amorphous GaZnO_x (Ga/Zn = 5/1), Ga atom (neighbours O at 1.82, 1.86, 1.88 and 1.92 Å; nearest metal Zn at 2.94 Å; 3.13 Å from the defect) at interstitial H (charge +1; as a hydroxyl; nearest metals Ga at 2.4 Å, Zn at 2.6 Å, Ga at 2.6 Å, Zn at 3.1 Å and Ga at 3.1 Å) by r2SCAN (remark: not checked against measurements; a learned potential made the glass; includes a lasting rearrangement of the glass; without the cell's charged background, about 0.2 eV higher per unit of positive charge; with the core hole its sign may differ) -> initial-state Ga 1s core-level binding energy shift relative to the Ga average in the defect-free film 0.27 eV, Ga 1s BE shift (initial state only, same atom, defective minus pristine) 0.26 eV
O_i near the a-Al2O3/a-InGaZnO4 interface, 1.5 Å into the amorphous InGaZnO4 from interface 2, bonded to 1 Al + 1 O at charge 0, bonded to 1 Al + 2 In at charge -2, Fermi level at the VBM of amorphous InGaZnO4, against O2 molecules by HISS (remark: one site in one model; not checked against measurements) -> E_form(q = 0) 1.26 eV
Ru/o-ZrO2/Ru stack in short circuit ((111)-oriented Pca2_1 film, (0001)-oriented metal), 6 cation planes thick, hcp Ru strained to fit the film, abrupt single-domain model, polarization counted from cubic fluorite, polarized from bottom to top, with one O vacancy just under cation plane 6 from the bottom (by its place in the cubic fluorite), on a site that is threefold in the bulk, one per 46 Å², neutral cell by PBEsol with a finer k-mesh on r²SCAN+rVV10 geometries (remark: not checked against measurements) -> energy of vacancy formation (uncorrected, O2 reservoir at 0 K) 4.49 eV
a single Re adatom on α-cristobalite SiO2(101) with 2.4 OSiMe3 and 2.4 OH per nm², unreacted with the surface by PBEsol (remark: the same calculation in r2SCAN+rVV10 missed its lab check; an atom lies within the surface; rests on an intact structure that is metastable against reacting with the surface) -> energy gain on adsorption of an isolated atom, E(slab) + E(free atom) − E(adatom/slab) 0.25 eV
gas-phase dissociative electron attachment e⁻ + MnCp(CO)(NH3) → MnCp(CO)⁻ + NH3 by B2GP-PLYP-D3(BJ)//ωB97X-D3(BJ) (remark: not checked against measurements; a ground state's spin is unsure; spin-contaminated) -> Eth (thermochemical, 0 K) 0.00 eV
Ru/o-Hf0.5Zr0.5O2/Ru stack in short circuit ((111)-oriented Pca2_1 film, (0001)-oriented metal), 6 cation planes thick, ordered alloy, hcp Ru strained to the oxide's in-plane lattice, abrupt single-domain model, P relative to fluorite (cubic), top Ru electrode with its interface plane replaced by Mo, P away from the top interface by r²SCAN+rVV10 (remark: not checked against measurements) -> internal electric field along the film normal (positive along the polarization) 5.9 MV/cm
MoSi2 (molybdenum silicide) (space group I4/mmm, tetragonal), Ga-for-Mo substitution (Ga_Mo) by r2SCAN -> net Bader charge of gallium 0.34 e, local magnetic moment on Ga 0 μB, V_rel 4.5 Å^3, shortest Ga-Si interatomic distance 2.68 Å, shortest Ga-Mo interatomic distance 3.19 Å
HfO2 (amorphous, 6.7 surface OH per nm²), surface Hf atom (bonded to 6 O, and to Cl of the adsorbate; 3.1 Å below the adsorbate-free surface's top heavy atom) beside intact adsorbed InCl3, θ = 0.84 nm⁻² by HSE06 ΔSCF on r²SCAN+rVV10 geometries (remark: its lab check passed, but had no case like this; one small patch, and a learned potential made the glass; its calibration, in a metal, may not carry over; less sure for a transition metal in a compound) -> BE(Hf 4f7/2) relative to E_vac of the surface prior to adsorption (single-line experimental calibration) 21.18 eV
V_O with added N near the a-HfO2/a-SiO2 interface (model 2), z = 0.3 Å into amorphous HfO2, with z = 0 at interface 1 by TASK (remark: one site in one model; a metastable level in HSE06; the glass itself may hold the carrier; the same calculation in HSE06 missed its lab check) -> thermodynamic transition level ε(+2/+1) relative to the valence band maximum of amorphous HfO2 0.55 eV
amorphous InZnO_x (In/Zn = 1/2), O atom (bonded to 2 In and 2 Zn at 1.98 to 2.23 Å), defect-free quenched configuration #6 by HSE06 on r²SCAN geometries (remark: such values missed their lab check; a learned potential made the glass) -> ¹⁷O C_Q 4.63 MHz
Al8SbAs7 (space group F-43m, cubic), O-for-Sb substitution (O_Sb), ordered alloy by r2SCAN -> number of unpaired electrons in the +1 charge state 0.0, number of unpaired electrons in the 0 charge state 1, number of unpaired electrons in the -1 charge state 0.0
amorphous In-Ga-Zn oxide (In:Ga:Zn = 1:3:2), O atom (bonded to 3 Ga; 2.85 Å from the defect) at an O vacancy with one H 3.8 Å away (charge -1; as H on metal; the missing O was bonded to 3 Ga; the metals nearest to the vacant site are Ga at 1.4 Å, In at 2.1 Å, Zn at 2.4 Å, Ga at 3.3 Å and Ga at 3.4 Å) by r2SCAN (remark: not checked against measurements; a learned potential made the glass; metals trap two of the electrons, and in HSE06 such forms are almost never as stable as charge +1; without the cell's charged background, about 0.2 eV higher per unit of positive charge; with the core hole its sign may differ) -> initial-state O 1s core-level binding energy shift relative to the O average in the defect-free film 0.33 eV, O 1s BE shift (initial state only, same atom, defective minus pristine) -0.23 eV
bare Ta(110) substrate, ordered monolayer of C6H6O (R-OH → RO* + ½ H2, R = phenyl), 4.35 molecules per square nanometre, with 2 in the computational cell by rev-vdW-DF2 (remark: not checked against measurements; a ring has leant over, and binds through its carbons) -> energy change per molecule on reaction of the gas with the uncoated surface (negative if energy is released) -2.72 eV, ΔE_rxn per unit area (vs uncoated surface + gas, negative if exothermic) -11.8 eV/nm²
HfZrO4 (hafnium zirconium oxide) (space group Pc, monoclinic), complex formed by an Al-for-Hf substitution and a W-for-Hf substitution (Al_Hf–W_Hf), polar orthorhombic phase, Hf and Zr in alternate (001) planes, charge -1, spin 1, about C1 symmetry, nucleus: O with 1 W at 2.09 Å, 2 Zr at 2.14 to 2.29 Å and 1 Hf at 2.25 Å, 2.09 Å from the atom with the most spin by DD-PBE0 on HSE06 geometries (remark: the sign means little, as η is near 1) -> ¹⁷O quadrupolar coupling constant CQ 1.52 MHz
initially bare Mo(100), then modified (added F: 2.5 per nm²), recoil ejection of F from the surface, kick along the outward normal to the F atom, which has 2 F-Mo bonds to the surface and is outermost, 0.79 nm² cell at 0 K by RPBE on r²SCAN geometries (remark: the same calculation in r2SCAN missed its lab check on differences between elements' cohesive energies) -> energy to remove a neutral F atom to infinity without relaxation 5.20 eV
amorphous oxide with a metal composition of In:Ga:Zn = 2:1:3, Zn atom (bonded to 5 O; to 4 O without the defect; 3.46 Å from the defect) at interstitial H (charge +1; as a hydroxyl; nearest metals Zn at 2.3 Å, Zn at 2.5 Å, Zn at 2.5 Å, Zn at 2.6 Å and Ga at 2.8 Å) by r2SCAN (remark: not checked against measurements; a learned potential made the glass; without the cell's charged background, about 0.2 eV higher per unit of positive charge; with the core hole its sign may differ) -> initial-state Zn 1s core-level binding energy shift relative to the Zn average in the defect-free film -0.12 eV, Zn 1s BE shift (initial state only, same atom, defective minus pristine) 0.08 eV
amorphous GaZnO_x (Ga/Zn = 2/1), O atom (neighbours Ga at 1.86 Å (which has 3 O), Zn at 1.92 Å (4 O), Ga at 1.94 Å (5 O); 4.65 Å from the defect) at an O vacancy holding one H (charge 0; as H on metal; the missing O was bonded to 3 Ga; nearest metals Ga at 2.2 Å, Ga at 2.3 Å, Ga at 2.4 Å, Ga at 2.7 Å and Zn at 3.0 Å) by r2SCAN (remark: a learned potential made the glass; this form is never the stable one in HSE06) -> Ns↑ − Ns↓ in the atom's PAW sphere 0.008 electrons, l = 1 projected spin population in the atom's PAW augmentation sphere 0.090 electrons
(001) surface of CuCl2, reaction Cu* + CNCH3(g) → Cu(CNCH3)* at a top Cu atom (originally bonded to 4 Cl), 1.67 nm² slab cell by HSE06-D3(BJ)//r²SCAN+rVV10 (remark: not checked against measurements; a lower magnetic state may exist; a structure isn't fully relaxed; another spin state is close in energy; includes a change of distant moments; its electronic state is in doubt) -> reaction energy of the ligand uptake step 0.17 eV
amorphous Ga2O3, O atom (neighbours Ga at 1.88 Å (which has 4 O), Ga at 1.89 Å (4 O), Ga at 2.09 Å (4 O); 2.35 Å from the defect) at an O vacancy with one H 2.5 Å away (charge 0; as H on metal; the missing O was bonded to 3 Ga; the metals nearest to the vacant site are Ga at 1.8 Å, Ga at 1.8 Å, Ga at 2.5 Å, Ga at 3.1 Å and Ga at 3.4 Å) by r2SCAN (remark: not checked against measurements; a learned potential made the glass; this form is never the stable one in HSE06) -> oxygen-17 isotropic hyperfine coupling (HFC) -84.0 MHz, smallest-magnitude principal value of the ¹⁷O hyperfine tensor -74.0 MHz, ¹⁷O hyperfine tensor eigenvalue of second-largest magnitude -74.0 MHz, principal ¹⁷O HFCC (largest in magnitude) -103 MHz
alpha-Al2O3, complex formed by a Zn-for-Al substitution and a Zn-for-Al substitution (Zn_Al–Zn_Al), charge -1, spin 1/2, about C1 symmetry, nucleus: Al with 6 O at 1.86 to 1.97 Å, 1.86 Å from the atom with the most spin by HSE06 (remark: HSE06, which gave the structure, may spread the hole too far) -> ²⁷Al CQ -1.71 MHz, quadrupolar asymmetry parameter ηQ 0.47, Voronoi spin population of the atom -0.004 electrons, Ns↑ − Ns↓ in the atom's PAW sphere -0.002 electrons, local p-channel spin population (PAW-sphere projection) -0.003 electrons, Nd↑ − Nd↓ in the atom's PAW sphere -0.001 electrons
amorphous In-Ga-Zn oxide (In:Ga:Zn = 2:1:2), O atom (bonded to 1 In, 1 Ga and 1 Zn; 3.58 Å from the defect) at an O vacancy (charge 0; the missing O was bonded to 2 In and 1 Ga; nearest metals In at 1.5 Å, In at 2.0 Å, Ga at 2.1 Å, Ga at 3.2 Å and Zn at 3.4 Å) by HSE06 on r²SCAN geometries (remark: such values missed their lab check; a learned potential made the glass) -> ¹⁷O C_Q -3.84 MHz
a-InGaZnO4 terminated by OH at an areal density of 6.9 nm⁻², band of the C-N stretch of NH bonded to C and Si (mixed with the rock of CH3 bonded to C; Si-N stretch of NH bonded to C and Si; one mode per cell) at the reacting site before the step O-H* + O-SiH2(NHtBu)* → (O)2SiH2* + tBuNH2 (earlier: SiH2(NHtBu)2 binds at O-H and loses NHtBu as tBuNH2), 1.2 nm² per periodic cell by PBEsol (remark: one small patch, and a learned potential made the glass) -> average length of the bonds undergoing the stretching vibration 1.483 Å
a single O adatom on bare NiSi(010), in the setting Pnma, whose b is the shortest axis by r²SCAN+rVV10 (remark: probably depends on the cell's size; the thin slab distorts; the surface is metastable, as it has a lower form) -> d_min(adatom–Si) at the lowest-energy adsorption site 1.70 Å, perpendicular height over the clean surface's highest atom, in the most favorable site 1.04 Å, net Bader charge at the lowest-energy adsorption site -1.63 e, unsigned Hirshfeld spin moment of the adatom in its ground-state adsorption site 0.00 μB
VN (vanadium nitride) (space group P-6m2, hexagonal), vacancy-assisted Cd migration, replacing vanadium, with a vanadium-site vacancy as its partner by r2SCAN (remark: a structure wasn't relaxed in its final electronic state) -> QTAIM charge of Cd in the ground-state configuration 0.99 e, magnetic moment of the cadmium atom in the minimum-energy configuration 0.01 μB, defect relaxation volume in the ground state 5.8 Å^3, shortest Cd-N distance in the lowest-energy state 2.16 Å, shortest Cd-V distance in the lowest-energy state 2.64 Å